Relaxed structures from a DFT study of an ordered monolayer of the alcohol C8H18O (R-OH → RO* + H*, R = octyl, H* on a surface anion) on bare β-Ga2O3(010)

They can include metastable forms, forms that only their symmetry keeps from distorting, and reference structures, such as a clean host or a free molecule. Many lattices were held, and may come from another functional. Learned potentials proposed many of the starting structures, and made any amorphous part.

A slab (24 C, 24 Ga, 54 H and 39 O atoms), relaxed in rev-vdW-DF2 with the first 20 atoms held:
141
Lattice="2.8843 11.8541 0 -5.7975 0 0 0 0 36" pbc="T T F"
O -4.342 0.069 1.014
O -4.298 3.641 1.036
O -1.664 3.983 1
O -1.263 7.878 1
O 1.372 8.219 1.036
O 1.416 11.791 1.014
Ga -4.383 1.8 1.404
Ga -0.049 4.481 1.366
Ga -2.877 7.38 1.366
Ga 1.456 10.06 1.404
Ga -1.458 0.983 2.488
Ga -2.792 4.064 2.47
Ga -0.135 7.796 2.471
Ga -1.469 10.877 2.488
O 0.099 5.854 2.574
O -3.025 6.006 2.574
O 0.068 2.008 2.723
O -2.979 2.07 2.684
O 0.053 9.79 2.684
O -2.995 9.852 2.723
O -1.495 0.023 4.145
O -1.626 4.055 4.093
O -1.293 7.8 4.105
O 1.313 7.989 4.144
O -1.436 11.84 4.145
O -4.242 3.871 4.152
Ga -0.004 4.917 4.212
Ga -2.921 6.955 4.198
Ga -4.487 1.901 4.275
Ga 1.55 9.959 4.273
Ga -2.803 4.017 5.627
Ga -1.498 1.013 5.707
O -3.051 2.063 5.717
O -2.993 5.917 5.708
O 0.052 5.935 5.733
Ga -0.114 7.839 5.651
O 0.113 9.8 5.707
Ga -1.439 10.845 5.704
O 0.097 1.935 5.795
O -3.035 9.927 5.79
O -1.554 4.053 7.154
O -1.392 7.822 7.179
O 1.352 7.968 7.203
O -4.296 0.014 7.292
O -4.293 3.896 7.257
Ga -2.96 6.883 7.284
O 1.357 11.837 7.291
Ga -4.555 1.944 7.358
Ga 0.013 5.01 7.351
Ga 1.608 9.908 7.352
O -3.164 2.191 8.689
Ga -2.665 4.01 8.661
Ga -0.31 7.817 8.721
O 0.21 9.636 8.665
Ga -1.789 0.987 8.812
Ga -1.162 10.84 8.807
O -3.134 5.852 8.867
O 0.198 6.036 8.891
O -0.095 1.762 8.954
H -4.197 5.938 9.032
O -2.862 10.093 8.963
H -2.636 9.217 9.447
H -0.297 2.621 9.459
O -1.406 3.723 10.044
O -1.614 8.132 10.081
O 0 11.795 10.056
H -1.561 5.569 10.995
H -3.623 1.558 11.181
C -1.329 4.513 11.226
H 0.778 4.961 11.216
H 0.602 9.247 11.236
C -3.153 0.569 11.339
H -1.159 1.346 11.494
C -1.381 8.404 11.456
H 0.586 7.531 11.715
H -1.885 9.363 11.717
H 0.375 3.352 11.858
C 0.057 4.414 11.852
C 0.086 8.507 11.877
H -0.979 11.773 11.883
H -2.085 4.154 11.96
C -1.826 0.676 12.073
H -1.88 7.622 12.07
H 1.53 11.529 12.067
C 0.076 4.96 13.279
H -3.671 5.654 13.293
H -0.357 5.979 13.291
C 0.194 8.921 13.348
H 2.218 9.686 13.263
C -1.91 1.195 13.509
H -2.354 2.209 13.521
H -0.294 9.908 13.478
H 0.138 1.886 13.567
H -3.875 3.989 13.849
H -3.691 8.008 13.8
H -0.591 4.345 13.915
C -4.328 5 13.901
C 1.62 8.998 13.891
H -0.393 8.218 13.974
H -0.079 0.218 14.11
H -2.588 0.551 14.104
C -0.526 1.23 14.163
C 1.675 9.465 15.347
H -2.094 10.223 15.294
C -4.33 5.476 15.352
H -2.286 6.193 15.37
H 1 6.479 15.409
H 1.193 10.459 15.429
C -0.524 1.7 15.617
H -4.286 2.433 15.633
H -0.983 2.706 15.681
H -2.223 8.549 15.841
H -2.471 4.526 15.92
C -2.707 9.542 15.918
H 0.821 4.81 15.955
C -2.937 5.531 15.977
H 1.065 8.785 15.974
H -4.447 0.745 16.125
H -1.171 1.034 16.221
C -4.918 1.743 16.224
H -0.614 10.765 17.33
C -2.936 6.008 17.429
H -0.865 6.694 17.445
C -2.663 10.017 17.372
H 2.651 11.009 17.443
H -3.397 7.012 17.479
C -4.893 2.169 17.693
H -2.843 2.92 17.705
H 0.426 3.162 17.789
H -0.762 9.099 17.927
C -1.244 10.091 17.934
H -3.586 5.346 18.031
C -1.535 6.049 18.038
H -3.276 9.339 17.996
H -1.085 5.042 18.06
H -2.997 1.23 18.232
H 0.282 1.474 18.286
C -3.479 2.221 18.273
H -1.235 10.461 18.971
H -1.548 6.433 19.07
H -3.482 2.548 19.324

A slab (24 C, 24 Ga, 54 H and 39 O atoms), relaxed in rev-vdW-DF2 with the first 20 atoms held:
141
Lattice="2.8843 11.8541 0 -5.7975 0 0 0 0 36" pbc="T T F"
O -4.342 0.069 1.014
O -4.298 3.641 1.036
O -1.664 3.983 1
O -1.263 7.878 1
O 1.372 8.219 1.036
O 1.416 11.791 1.014
Ga -4.383 1.8 1.404
Ga -0.049 4.481 1.366
Ga -2.877 7.38 1.366
Ga 1.456 10.06 1.404
Ga -1.458 0.983 2.488
Ga -2.792 4.064 2.47
Ga -0.135 7.796 2.471
Ga -1.469 10.877 2.488
O 0.099 5.854 2.574
O -3.025 6.006 2.574
O 0.068 2.008 2.723
O -2.979 2.07 2.684
O 0.053 9.79 2.684
O -2.995 9.852 2.723
O -1.626 4.057 4.098
O -1.325 7.783 4.072
O 1.277 7.986 4.117
O -1.501 0.051 4.152
O -4.237 3.872 4.168
Ga -0.002 4.907 4.222
Ga -2.957 6.95 4.193
Ga 1.514 9.985 4.212
O -1.447 11.825 4.173
Ga -4.467 1.893 4.298
Ga -2.787 4.03 5.644
Ga -0.156 7.796 5.591
O 0.022 9.801 5.634
Ga -1.472 1.069 5.723
O -3.035 2.086 5.723
O -3.014 5.932 5.714
O -3.105 9.9 5.742
O 0.05 5.908 5.759
Ga -1.536 10.872 5.778
O 0.175 1.888 5.85
O -1.421 7.903 7.1
O 1.296 7.99 7.135
Ga 1.319 9.967 7.09
O -1.561 4.114 7.169
O 1.335 11.846 7.239
Ga -2.977 6.939 7.269
O -4.292 3.882 7.4
Ga 0.02 5.033 7.432
Ga -4.498 1.845 7.472
O -1.496 11.693 7.46
O -2.985 2.054 8.644
Ga -0.284 7.949 8.606
Ga -2.688 3.936 8.658
O 0.33 9.738 8.689
O -0.075 1.897 8.894
O -3.114 5.912 8.856
O 0.12 6.175 8.927
Ga -1.602 0.757 8.954
H -4.118 6.023 9.082
Ga -1.333 10.749 9.141
H -0.322 2.75 9.361
O -1.685 8.852 9.733
O 2.632 11.226 9.705
H 2.079 10.441 9.909
O -1.446 3.805 10.059
O -0.093 11.764 10.216
H -3.59 8.503 10.52
C -2.521 8.369 10.795
H -2.354 7.283 10.868
H -3.729 1.642 11.133
H -1.896 5.488 11.196
C -1.477 4.47 11.308
H 0.527 5.239 11.276
C -3.277 0.671 11.41
H -1.305 1.516 11.604
H 0.398 3.568 11.873
C -0.08 4.568 11.911
H -4.016 0.1 12.002
H -2.145 3.924 12.011
H -0.151 9.611 11.953
C -2.241 9.041 12.13
H -2.569 10.098 12.094
C -1.974 0.842 12.178
H 1.415 11.712 12.199
H -0.4 7.945 12.495
C -0.786 8.978 12.601
H -2.889 8.545 12.877
C -0.111 5.07 13.354
H -0.691 6.012 13.41
H -3.987 6.07 13.354
C -2.095 1.362 13.61
H -2.57 2.362 13.624
H -0.062 2.098 13.675
H -3.919 4.372 13.839
C 1.279 5.298 13.948
H -0.662 4.346 13.985
H 1.342 10.223 13.986
C -0.668 9.428 14.06
H -0.245 0.43 14.22
H -2.757 0.697 14.197
H -1.15 10.42 14.173
C -0.716 1.432 14.272
H 1.256 8.523 14.458
C 0.76 9.504 14.593
H -1.258 8.738 14.695
C 1.25 5.708 15.419
H -2.645 6.741 15.426
H 0.636 6.623 15.537
C -0.725 1.903 15.724
H -4.474 2.602 15.718
H -1.188 2.908 15.786
H -2.541 5.037 15.877
H 0.733 4.924 16.006
C -3.158 5.949 16.008
H -2.987 10.78 15.979
C 0.838 9.905 16.067
H 0.311 10.869 16.215
H -4.667 0.94 16.287
H -1.372 1.237 16.327
C -5.122 1.95 16.337
H -2.997 9.07 16.404
C 2.273 10.025 16.581
H 0.288 9.163 16.68
C -3.177 6.337 17.487
H -1.295 7.44 17.493
H -3.82 7.226 17.621
C -5.093 2.439 17.786
H -3.015 3.107 17.781
H 0.264 3.453 17.837
H -1.132 5.73 17.947
C -1.781 6.617 18.043
H -3.656 5.528 18.069
C 2.359 10.392 18.061
H 1.851 11.35 18.263
H -3.242 1.445 18.371
H 0.052 1.794 18.402
C -3.682 2.457 18.373
H -2.393 10.49 18.395
H 1.877 9.623 18.689
H -1.813 6.897 19.108
H -3.675 2.823 19.411

A slab (24 C, 24 Ga, 54 H and 39 O atoms), relaxed in rev-vdW-DF2 with the first 20 atoms held:
141
Lattice="2.8843 11.8541 0 -5.7975 0 0 0 0 36" pbc="T T F"
O -4.342 0.069 1.014
O -4.298 3.641 1.036
O -1.664 3.983 1
O -1.263 7.878 1
O 1.372 8.219 1.036
O 1.416 11.791 1.014
Ga -4.383 1.8 1.404
Ga -0.049 4.481 1.366
Ga -2.877 7.38 1.366
Ga 1.456 10.06 1.404
Ga -1.458 0.983 2.488
Ga -2.792 4.064 2.47
Ga -0.135 7.796 2.471
Ga -1.469 10.877 2.488
O 0.099 5.854 2.574
O -3.025 6.006 2.574
O 0.068 2.008 2.723
O -2.979 2.07 2.684
O 0.053 9.79 2.684
O -2.995 9.852 2.723
O -4.239 3.87 4.138
O -1.638 4.055 4.107
O -1.305 7.816 4.099
O -1.429 11.836 4.142
O -1.486 0.018 4.152
Ga -0.009 4.897 4.187
Ga -2.924 6.946 4.213
O 1.316 7.994 4.155
Ga -4.473 1.9 4.273
Ga 1.564 9.959 4.274
Ga -0.131 7.848 5.638
Ga -1.479 1.01 5.719
O -3.035 2.046 5.709
Ga -2.817 4.016 5.661
O -2.964 5.929 5.734
O 0.071 5.955 5.679
O 0.13 9.795 5.72
Ga -1.418 10.857 5.706
O 0.115 1.927 5.789
O -3.012 9.925 5.798
O -4.262 3.887 7.154
O -1.525 4.036 7.168
Ga 0.053 4.957 7.227
O -1.351 7.8 7.211
O -4.291 0.026 7.293
Ga -4.519 1.965 7.349
O 1.388 7.951 7.276
Ga 1.642 9.91 7.346
O 1.372 11.846 7.317
Ga -2.92 6.832 7.359
O 0.274 9.693 8.65
O -3.115 2.276 8.68
Ga -0.2 7.841 8.693
Ga -1.8 1.006 8.839
Ga -2.511 4.07 8.777
O 0.23 5.962 8.803
Ga -1.122 10.847 8.796
O -0.085 1.76 8.936
O -3.079 5.828 8.916
H 1.272 5.879 9.007
O -2.791 10.05 8.993
H -0.305 2.602 9.48
H -2.613 9.231 9.537
O -2.995 0.008 10.092
O -1.336 3.617 10.191
O -1.187 8.09 10.281
H -4.14 1.672 10.634
H 0.215 4.851 10.82
H 1.45 7.646 10.889
C -3.729 0.775 11.11
H -0.054 9.664 11.103
C -0.736 4.441 11.202
H -4.569 0.129 11.434
H -1.387 5.309 11.421
C -0.423 8.651 11.358
C 0.778 7.797 11.762
H -1.818 1.332 11.854
H -0.104 2.612 12.126
H 0.425 6.795 12.055
H -1.102 8.758 12.225
C -2.82 1.123 12.269
C -0.457 3.61 12.452
H 2.069 9.357 12.542
H -3.159 2.083 12.698
H -2.447 7.185 12.717
H -4.251 4.343 12.81
C 1.584 8.427 12.902
H 0.347 10.936 12.941
H -1.391 3.44 13.015
C -2.723 0.077 13.378
C 0.6 4.213 13.374
C -3.154 7.504 13.507
H 0.293 5.226 13.691
H 0.887 8.738 13.705
H -3.699 0.01 13.902
H -0.639 0.344 13.867
H -3.64 6.58 13.869
H -4.769 2.307 14.317
H -1.945 9.108 14.337
C -1.619 0.413 14.381
C -4.946 3.359 14.618
H -0.528 7.085 14.567
H -1.716 1.47 14.697
C -2.407 8.156 14.671
H -2.847 3.826 14.863
H -0.067 3.34 15.235
C -1.334 7.269 15.304
H 1.284 10.315 15.314
C -3.774 3.842 15.471
H -1.765 6.275 15.538
H -3.141 8.44 15.45
C 1.282 11.377 15.621
H -3.934 4.899 15.75
H -2.382 11.44 15.958
H 0.346 11.529 16.193
H -0.352 8.885 16.354
H -3.421 1.949 16.463
H 1.223 6.918 16.477
C 2.485 11.643 16.526
C -0.736 7.871 16.577
C -3.566 3.013 16.738
H -0.364 0.865 16.786
H -1.466 3.47 16.962
C 0.38 7.02 17.182
H -1.542 8.009 17.321
H -4.488 3.043 17.352
H 0.02 6.004 17.419
H -3.359 9.739 17.548
C -2.381 3.481 17.584
C 2.492 10.812 17.809
H -2.538 4.537 17.876
H 0.774 7.464 18.11
H -1.148 10.823 18.123
H 1.576 11.03 18.39
H -1.993 1.57 18.56
C -2.071 11.073 18.672
C -2.163 2.625 18.831
H -4.892 0.282 18.96
H -1.294 2.967 19.415
H -3.045 2.657 19.493
H -2.083 10.474 19.596

A slab (16 C, 24 Ga, 36 H and 38 O atoms), relaxed in rev-vdW-DF2 with the first 20 atoms held:
114
Lattice="2.8843 11.8541 0 -5.7975 0 0 0 0 36" pbc="T T F"
O -4.342 0.069 1.014
O -4.298 3.641 1.036
O -1.664 3.983 1
O -1.263 7.878 1
O 1.372 8.219 1.035
O 1.416 11.791 1.014
Ga -4.383 1.8 1.404
Ga -0.049 4.481 1.366
Ga -2.877 7.38 1.366
Ga 1.456 10.06 1.404
Ga -1.458 0.983 2.488
Ga -2.792 4.064 2.47
Ga -0.135 7.796 2.471
Ga -1.469 10.877 2.488
O 0.099 5.854 2.574
O -3.025 6.006 2.574
O 0.068 2.008 2.723
O -2.979 2.07 2.684
O 0.053 9.79 2.684
O -2.995 9.852 2.723
O -1.469 0.02 4.144
O -1.64 4.112 4.13
O -1.303 7.764 4.105
O 1.286 7.955 4.143
O -1.415 11.842 4.142
Ga -4.474 1.914 4.241
O -4.228 3.901 4.169
Ga 0.002 4.94 4.233
Ga -2.94 6.938 4.209
Ga 1.539 9.945 4.241
Ga -1.442 1.016 5.716
O -3.01 2.076 5.665
Ga -2.787 4.072 5.691
Ga -0.167 7.822 5.656
O -2.955 9.798 5.664
O 0.138 9.753 5.691
Ga -1.395 10.816 5.695
O 0.11 2.009 5.76
O 0.041 5.914 5.802
O -2.995 5.992 5.787
Ga -4.326 1.885 7.163
Ga 1.808 9.944 7.234
O 1.212 11.756 7.186
O -1.586 11.85 7.216
O -4.257 3.836 7.299
O -1.598 3.984 7.264
O -1.365 7.893 7.267
Ga -0.001 4.887 7.393
Ga -2.972 6.989 7.362
O 1.255 8.063 7.363
O -3.126 1.999 8.638
Ga -0.157 7.651 8.699
Ga -2.743 3.898 8.797
O -3.102 5.88 8.829
O -3.104 9.905 8.844
Ga -1.929 0.631 8.946
O 0.126 5.873 8.937
Ga -2.081 11.402 9.023
H -4.082 5.905 9.124
O -0.221 0.998 9.458
O -0.323 11.309 9.761
H -0.072 10.311 9.891
O -0.083 8.819 10.089
H -2.6 7.949 10.474
O -2.316 4.017 10.556
H -4.386 2.209 10.836
H -1.553 6.612 11.042
H -1.865 2.038 11.117
C -1.922 7.627 11.287
C -0.767 8.605 11.36
C -2.44 2.924 11.463
H -1.13 9.601 11.682
C -3.883 2.532 11.765
H 1.381 6.528 11.783
H -0.045 0.581 12.144
H -4.43 3.423 12.121
H -0.01 8.273 12.092
H -1.936 3.247 12.396
H -3.349 0.552 12.457
H -3.216 5.49 12.533
C -2.708 7.587 12.603
C -3.737 6.456 12.656
C -3.958 1.41 12.804
H -3.214 8.562 12.75
C -5.382 0.929 13.088
H -0.457 5.374 13.142
H -0.201 1.784 13.425
H -2.006 7.473 13.453
H 1.357 10.805 13.506
H -3.492 1.749 13.752
H -1.939 10.815 13.802
C 1.24 6.46 13.947
H 0.717 4.358 13.987
C 0.204 5.338 14.032
H 0.726 7.435 14.051
C -2.558 11.672 14.136
C 1.822 11.186 14.438
H -2.378 4.311 14.533
H -1.684 0.193 14.752
H -3.873 6.391 14.815
H -0.201 9.326 14.947
H -4.974 0.176 15.074
H -3.449 9.225 15.184
C -0.645 5.394 15.304
H -1.19 3.28 15.362
C -1.679 4.269 15.385
H -1.157 6.373 15.361
C 1.76 10.101 15.515
C 0.331 9.674 15.848
H 0.022 5.35 16.185
H -2.274 4.328 16.309
H -0.248 10.516 16.261
H 2.258 10.472 16.43
H 0.31 8.855 16.584

A slab (16 C, 24 Ga, 36 H and 38 O atoms), relaxed in rev-vdW-DF2 with the first 20 atoms held:
114
Lattice="2.8843 11.8541 0 -5.7975 0 0 0 0 36" pbc="T T F"
O -4.342 0.069 1.014
O -4.298 3.641 1.036
O -1.664 3.983 1
O -1.263 7.878 1
O 1.372 8.219 1.035
O 1.416 11.791 1.014
Ga -4.383 1.8 1.404
Ga -0.049 4.481 1.366
Ga -2.877 7.38 1.366
Ga 1.456 10.06 1.404
Ga -1.458 0.983 2.488
Ga -2.792 4.064 2.47
Ga -0.135 7.796 2.471
Ga -1.469 10.877 2.488
O 0.099 5.854 2.574
O -3.025 6.006 2.574
O 0.068 2.008 2.723
O -2.979 2.07 2.684
O 0.053 9.79 2.684
O -2.995 9.852 2.723
O -1.47 0.018 4.142
O -1.641 4.114 4.132
O -1.303 7.761 4.105
O 1.286 7.953 4.143
O -1.417 11.844 4.138
Ga -4.477 1.916 4.245
O -4.231 3.903 4.173
Ga 0.001 4.944 4.234
Ga -2.941 6.937 4.211
Ga 1.54 9.942 4.243
Ga -1.448 1.017 5.71
O -3.016 2.079 5.669
Ga -2.788 4.072 5.692
Ga -0.17 7.825 5.659
O 0.14 9.748 5.686
O -2.949 9.791 5.662
Ga -1.389 10.811 5.684
O 0.106 2.009 5.763
O 0.04 5.918 5.804
O -3.002 5.993 5.79
Ga -4.339 1.883 7.175
Ga 1.832 9.944 7.242
O 1.229 11.748 7.176
O -1.56 11.845 7.2
O -4.267 3.834 7.313
O -1.605 3.993 7.265
O -1.365 7.895 7.27
Ga -0.007 4.893 7.396
Ga -2.973 6.993 7.364
O 1.259 8.076 7.377
O -3.109 1.994 8.628
Ga -0.161 7.664 8.711
Ga -2.755 3.9 8.795
O -3.112 5.889 8.833
Ga -1.889 0.647 8.924
O 0.128 5.883 8.934
O -3.076 9.919 8.854
Ga -2.036 11.409 9.007
H -4.101 5.911 9.112
O -0.166 1.036 9.382
O -0.273 11.31 9.741
H -0.013 10.323 9.894
O -0.06 8.795 10.132
O -2.34 4.015 10.555
H -2.127 7.04 10.57
H -4.412 2.232 10.833
H -1.883 2.028 11.085
H -1.774 9.484 11.105
C -0.978 8.73 11.264
C -2.454 2.912 11.448
C -1.635 7.386 11.498
C -3.892 2.518 11.764
H -0.884 6.619 11.757
H -4.024 5.954 11.889
H -0.058 0.554 12.105
H -0.382 9.041 12.142
H -4.422 3.401 12.162
H -3.39 8.333 12.334
H -3.363 0.512 12.389
H -1.936 3.221 12.379
C -2.697 7.508 12.599
C -3.962 1.364 12.768
C -3.508 6.233 12.827
H -2.823 5.394 13.047
C -5.387 0.885 13.052
H -0.128 4.882 13.256
H -0.2 1.737 13.407
H -2.208 7.809 13.547
H 1.363 10.727 13.453
H -3.485 1.671 13.72
H 0.611 7.245 13.742
H -1.941 10.762 13.733
C 1.271 6.381 13.958
C -2.56 11.612 14.083
C 0.408 5.14 14.191
H -4.736 4.274 14.416
C 1.822 11.119 14.384
H -1.691 0.123 14.691
H -2.023 3.781 14.674
H -3.997 6.637 14.898
H -0.164 9.206 14.89
H -4.974 0.104 15.024
H -1.27 6.164 15.094
H -3.422 9.174 15.147
C -0.605 5.31 15.325
C 1.77 10.041 15.467
C -1.445 4.056 15.572
H -0.805 3.195 15.828
C 0.347 9.586 15.791
H -0.257 10.421 16.181
H -0.068 5.585 16.251
H -2.16 4.201 16.397
H 2.252 10.427 16.384
H 0.336 8.78 16.542

A slab (16 C, 24 Ga, 36 H and 38 O atoms), relaxed in rev-vdW-DF2 with the first 20 atoms held:
114
Lattice="2.8843 11.8541 0 -5.7975 0 0 0 0 36" pbc="T T F"
O -4.342 0.069 1.014
O -4.298 3.641 1.036
O -1.664 3.983 1
O -1.263 7.878 1
O 1.372 8.219 1.035
O 1.416 11.791 1.014
Ga -4.383 1.8 1.404
Ga -0.049 4.481 1.366
Ga -2.877 7.38 1.366
Ga 1.456 10.06 1.404
Ga -1.458 0.983 2.488
Ga -2.792 4.064 2.47
Ga -0.135 7.796 2.471
Ga -1.469 10.877 2.488
O 0.099 5.854 2.574
O -3.025 6.006 2.574
O 0.068 2.008 2.723
O -2.979 2.07 2.684
O 0.053 9.79 2.684
O -2.995 9.852 2.723
O -1.473 0.025 4.143
O -1.64 4.11 4.121
O -1.299 7.763 4.106
O 1.289 7.952 4.143
O -1.418 11.836 4.145
Ga -4.485 1.908 4.241
O -4.232 3.905 4.175
Ga -0.001 4.946 4.24
Ga -2.936 6.936 4.214
Ga 1.542 9.949 4.238
Ga -1.468 1.022 5.714
O 0.087 2.012 5.749
O -3.044 2.072 5.665
Ga -2.791 4.071 5.67
Ga -0.15 7.818 5.655
O -2.957 9.797 5.658
O 0.154 9.761 5.689
Ga -1.393 10.807 5.7
O 0.022 5.904 5.817
O -2.991 5.996 5.801
Ga -4.368 1.88 7.156
O -1.646 3.919 7.238
Ga 1.789 9.95 7.216
O -1.623 11.844 7.215
O 1.184 11.763 7.183
O -4.316 3.84 7.328
Ga -2.893 7.037 7.349
O -1.313 7.975 7.259
O 1.295 8.042 7.333
Ga -0.073 4.884 7.427
O -3.19 1.978 8.649
Ga -2.859 3.889 8.74
Ga -0.057 7.614 8.682
O -3.1 5.909 8.793
O -3.141 9.896 8.837
Ga -1.975 0.622 8.947
O -0.171 5.848 8.954
Ga -2.121 11.395 9.023
O -0.271 0.979 9.474
H -2.565 6.111 9.592
O -0.364 11.291 9.759
H -0.101 10.292 9.868
O -0.035 8.81 10.061
O -2.421 4.101 10.493
H -2.51 7.975 10.575
H -4.458 2.292 10.823
H -1.937 2.156 11.121
H -1.459 6.598 11.113
C -2.527 3.041 11.441
C -1.807 7.622 11.357
C -0.611 8.56 11.369
C -3.964 2.635 11.749
H -0.914 9.55 11.762
H -4.216 6.46 11.917
H 0.183 8.169 12.029
H -0.091 0.657 12.128
H -4.523 3.525 12.09
H -2.029 3.401 12.365
H -3.401 0.674 12.468
H -3.005 5.49 12.737
C -2.542 7.597 12.703
C -4.028 1.526 12.801
C -3.549 6.449 12.803
H -3.056 8.568 12.85
C -5.446 1.022 13.075
H -0.245 5.338 13.28
H -0.284 1.869 13.397
H -1.808 7.508 13.527
H 1.339 10.842 13.488
H -3.576 1.882 13.749
H -1.968 10.93 13.818
C 1.409 6.487 14.08
H 0.87 7.452 14.136
C -2.612 11.774 14.134
H 0.94 4.376 14.171
C 0.4 5.342 14.183
C 1.775 11.258 14.419
H -1.76 0.255 14.7
H -2.159 4.259 14.651
H -0.208 9.354 14.939
H -3.72 6.468 14.963
H -5.052 0.299 15.076
H -3.461 9.33 15.225
C -0.476 5.408 15.435
H -0.963 3.282 15.532
C -1.48 4.257 15.52
H -1.015 6.374 15.456
C 1.72 10.199 15.522
C 0.297 9.743 15.84
H -0.313 10.581 16.216
H 0.173 5.404 16.331
H -2.099 4.321 16.429
H 2.19 10.605 16.437
H 0.282 8.945 16.6

A slab (16 C, 24 Ga, 36 H and 38 O atoms), relaxed in rev-vdW-DF2 with the first 20 atoms held:
114
Lattice="2.8843 11.8541 0 -5.7975 0 0 0 0 36" pbc="T T F"
O -4.342 0.069 1.014
O -4.298 3.641 1.036
O -1.664 3.983 1
O -1.263 7.878 1
O 1.372 8.219 1.035
O 1.416 11.791 1.014
Ga -4.383 1.8 1.404
Ga -0.049 4.481 1.366
Ga -2.877 7.38 1.366
Ga 1.456 10.06 1.404
Ga -1.458 0.983 2.488
Ga -2.792 4.064 2.47
Ga -0.135 7.796 2.471
Ga -1.469 10.877 2.488
O 0.099 5.854 2.574
O -3.025 6.006 2.574
O 0.068 2.008 2.723
O -2.979 2.07 2.684
O 0.053 9.79 2.684
O -2.995 9.852 2.723
O -1.63 4.067 4.104
O -1.325 7.787 4.063
O 1.312 7.988 4.129
O -1.431 11.844 4.149
O -1.484 0.035 4.155
O -4.245 3.87 4.171
Ga -0.005 4.918 4.214
Ga -2.943 6.934 4.197
Ga -4.487 1.895 4.287
Ga 1.571 9.979 4.308
Ga -0.131 7.871 5.542
Ga -2.803 4.005 5.643
Ga -1.487 0.997 5.735
O -3.037 2.06 5.729
O -2.983 5.919 5.722
O 0.074 5.962 5.731
O 0.11 9.78 5.667
Ga -1.405 10.857 5.723
O 0.111 1.927 5.822
O -3.01 9.946 5.815
O -1.34 7.852 7.13
O -1.549 4.088 7.167
O 1.462 8.015 7.196
O -4.263 3.904 7.286
Ga 0.042 4.995 7.336
Ga -2.875 6.879 7.289
O -1.365 11.838 7.336
O 1.352 11.815 7.311
Ga -4.548 1.911 7.393
Ga 1.838 9.955 7.532
Ga -0.009 7.808 8.428
O -3.148 2.186 8.695
Ga -2.626 3.986 8.697
O 0.216 9.559 8.823
Ga -1.804 0.952 8.85
O -0.12 1.787 8.914
O -3.071 5.882 8.897
O 0.18 6.06 8.884
Ga -1.214 10.752 8.871
O -2.848 10.026 9.05
H -4.092 5.953 9.078
H -0.286 2.623 9.463
O -1.373 3.745 10.084
O -0.043 11.818 10.083
H -0.55 0.538 11
H 0.819 4.924 10.961
H -1.594 5.617 10.961
H 1.062 10.253 10.952
C -1.279 4.591 11.229
C 0.58 11.199 11.25
C -1.288 0.327 11.801
C 0.139 4.649 11.786
H -1.792 1.286 12.028
H -1.974 4.225 12.015
H -0.228 10.995 11.977
H 0.45 3.654 12.153
H -4.6 1.104 12.547
H -3.527 6.293 12.471
H -0.23 6.634 12.538
H -2.909 10.744 12.785
C 0.238 5.696 12.899
C 2.387 11.703 13.018
C -5.256 0.902 13.418
C -4.135 6.016 13.354
H 0.017 1.855 13.622
H -3.662 5.111 13.782
H -0.365 5.377 13.771
H 1.232 8.052 13.929
H 1.705 11.504 13.866
H -2.056 7.775 13.961
H -2.752 1.85 14.109
C 1.709 7.155 14.374
H -0.965 11.451 14.425
C -4.396 0.539 14.626
C -2.68 7.519 14.84
C -3.398 1.642 14.986
H -3.95 2.583 15.182
H -2.204 6.631 15.3
H 1.089 6.889 15.252
H -3.1 9.574 15.358
H -5.046 0.333 15.498
H -0.574 9.256 15.477
H -0.852 2.616 15.656
C -2.65 8.682 15.834
H -1.981 0.365 16.006
C -2.52 1.314 16.193
C -1.24 9.014 16.322
C -1.516 2.422 16.515
H -3.295 8.44 16.698
H -2.034 3.367 16.752
H -0.794 8.158 16.856
H -1.237 9.876 17.008
H -3.165 1.128 17.071
H -0.883 2.161 17.377

A slab (8 C, 24 Ga, 18 H and 37 O atoms), relaxed in rev-vdW-DF2 with the first 20 atoms held:
87
Lattice="2.8843 11.8541 0 -5.7975 0 0 0 0 36" pbc="T T F"
O -4.342 0.069 1.014
O -4.298 3.641 1.036
O -1.664 3.983 1
O -1.263 7.878 1
O 1.372 8.219 1.035
O 1.416 11.791 1.014
Ga -4.383 1.8 1.404
Ga -0.049 4.481 1.366
Ga -2.877 7.38 1.366
Ga 1.456 10.06 1.404
Ga -1.458 0.983 2.488
Ga -2.792 4.064 2.47
Ga -0.135 7.796 2.471
Ga -1.469 10.877 2.488
O 0.099 5.854 2.574
O -3.025 6.006 2.574
O 0.068 2.008 2.723
O -2.979 2.07 2.684
O 0.053 9.79 2.684
O -2.995 9.852 2.723
O -1.477 0.017 4.145
O -4.217 3.89 4.138
O -1.607 4.08 4.076
O -1.303 7.784 4.114
Ga -4.478 1.885 4.23
Ga 0.019 4.937 4.213
Ga -2.937 6.945 4.235
O 1.292 7.971 4.164
O -1.41 11.82 4.158
Ga 1.553 9.949 4.255
Ga -2.776 4.059 5.581
Ga -1.452 1.003 5.724
O 0.107 1.979 5.735
O -3.028 2.054 5.66
Ga -0.172 7.827 5.681
O -2.969 9.859 5.706
Ga -1.393 10.837 5.747
O 0.039 5.918 5.761
O -2.97 5.967 5.801
O 0.149 9.768 5.755
Ga -4.346 1.905 7.149
O -1.577 3.862 7.123
O -4.309 3.837 7.175
O 1.195 11.804 7.237
O -4.462 0.042 7.279
Ga -0.058 4.899 7.337
O -1.343 7.886 7.291
Ga 1.761 9.925 7.266
O 1.319 8 7.357
Ga -2.921 6.891 7.473
Ga -2.879 4.032 8.501
Ga -0.087 7.558 8.695
O -3.167 2.176 8.768
O -2.907 5.782 8.935
O 0.028 5.772 8.899
O -3.165 9.947 8.882
Ga -1.988 0.712 8.979
Ga -2.164 11.448 9.075
O -0.286 1.059 9.524
O -0.385 11.366 9.772
H -0.148 10.361 9.854
O -0.106 8.817 10.017
H 1.032 6.477 10.997
H -1.549 6.79 10.999
H 1.62 8.873 11.185
H -0.419 4.566 11.289
H -2.925 4.712 11.272
C 0.566 8.558 11.285
H -4.294 2.499 11.475
H -1.808 2.437 11.688
C 0.482 7.105 11.723
C -0.942 6.565 11.895
H 0.067 9.218 12.02
C -0.966 5.051 12.12
H -3.272 0.292 12.237
C -2.377 4.468 12.206
C -3.834 2.387 12.475
C -2.415 2.959 12.457
H 1.038 7.018 12.676
H -1.435 7.083 12.74
H -4.921 0.531 12.858
C -3.89 0.92 12.899
H -0.409 4.804 13.044
H -2.942 4.98 13.01
H -4.455 2.99 13.163
H -1.917 2.74 13.422
H -3.52 0.791 13.929
